Simulation summary

Compound; Case; Functional; Remark; Result
hexagonal GeO2; H_i–Hf_Ge complex, charge state 0, total spin 1/2, approximate point group C1; DD-PBE0 on HSE06 geometries; this charge is never the stable one; "net unpaired spin on all germanium atoms combined 0.46 electrons; net unpaired spin on all hydrogen atoms combined 0.02 electrons; net unpaired spin on all hafnium atoms combined 0.06 electrons; net unpaired spin on all oxygen atoms combined 0.47 electrons"
amorphous In-Zn oxide (In:Zn = 5:1); "O atom (bonded to 3 In and 1 Zn; 2.91 Å from the defect) at an O vacancy (charge +2; the missing O was bonded to 3 In; nearest metals In at 2.3 Å, In at 2.5 Å, In at 3.0 Å, In at 3.6 Å and In at 3.7 Å)"; DFT (r2SCAN); "such values missed their lab check; a learned potential made the glass; includes a lasting rearrangement of the glass; the sign means little, as η is near 1"; "¹⁷O quadrupole coupling C_Q (eQV_zz/h) -2.07 MHz; electric-field-gradient (EFG) asymmetry η 0.92"
ZB InP; P_In–Be_In complex, charge +1, Cs symmetry, local vibrational mode: the 13th highest of 14 found about its light atoms, in a phonon gap; DFT (r2SCAN); "further local modes may be missing; the cell may be too small"; angle between ⟨110⟩ and the displacement of the defect P atom 9 °
a-Si2N2O; one H2O molecule, at one cell's bottleneck, in a ring of 6 Si, 4 N and 2 O atoms, centred 1.89 Å from the nearest atom of the undisturbed glass, closest contact H to O 1.29 Å; r²SCAN+rVV10; "a learned potential made the glass; for the intact gas, which may also react with the glass"; "hop length d over the migration barrier 3.7 Å; net displacement of the most displaced host atom in the barrier-crossing event 0.2 Å; single-hop migration barrier from the shallower site (coarser settings) 2.85 eV; saddle-point energy of that single hop relative to its lower-energy endpoint (lower-precision settings) 3.53 eV"
hydroxylated m-ZrO2(-111) (4.5 bridging OH nm⁻²); "reaction O-H* + O-Zr(NEt2)3* → (O)2Zr(NEt2)2* + HNEt2 (later ligand exchange; following O-H* + Zr(NEt2)4 → O-Zr(NEt2)3* + HNEt2; the grafted Zr is bonded to two O of the surface), calculated in a cell of 1.33 square nanometers"; rev-vdW-DF2//r²SCAN+rVV10; "r2SCAN+rVV10 missed its lab check on barriers; other bonds change too; the path ends above the lowest product, and the step's own rise may be far lower"; overall energy barrier including desorption (largest rise from any state to a subsequent one) 1.06 eV
chlorinated α-Al2O3(0001) with 5.1 terminal Cl and 5.1 bridging OH per nm²; reaction O-H* + SiH2Cl2 → O-SiH2Cl* + HCl (first ligand exchange), calculated in a cell of 1.37 square nanometers; transition-state theory on r²SCAN+rVV10; this method missed its lab check on barriers; "common logarithm of the reaction rate in s⁻¹ per open site under 1 Torr of reactant gas at 100 °C -25.5; common logarithm of the reaction rate in s⁻¹ per open site under 1 Torr of reactant gas at 200 °C -20.1; common logarithm of the reaction rate in s⁻¹ per open site under 1 Torr of reactant gas at 300 °C -16.5; common logarithm of the reaction rate in s⁻¹ per open site under 1 Torr of reactant gas at 400 °C -14.0; log10(k/s⁻¹) from the adsorbed state at 100 °C -16.9; log10(k/s⁻¹) from the adsorbed state at 200 °C -10.9"
clean (111) surface of bixbyite In2O3; reaction In* + CH3OH(g) → In(OCH3)* + H* (on O) at a top In atom (originally bonded to 5 O), simulation cell with a 1.78 nm² cross-section parallel to the surface; r²SCAN+rVV10; "not checked against measurements; a state may be metastable"; ΔE_rxn for the ligand-uptake step -1.60 eV
amorphous Ga-Zn-O with Ga:Zn = 1:5; "Zn atom (bonded to 4 O; to 5 O without the defect; 3.94 Å from the defect) at an O vacancy holding one H (charge +1; as H on metal; the missing O was bonded to 2 Ga and 1 Zn; nearest metals Ga at 1.7 Å, Zn at 2.0 Å, Ga at 2.9 Å, Zn at 3.1 Å and Ga at 3.4 Å)"; DFT (r2SCAN); "not checked against measurements; a learned potential made the glass; without the cell's charged background, about 0.2 eV higher per unit of positive charge; with the core hole its sign may differ"; "initial-state chemical shift of the Zn 1s binding energy from its mean in the defect-free film -0.01 eV; Zn 1s binding energy shift in the initial-state approximation, relative to the same atom without the defect 0.12 eV"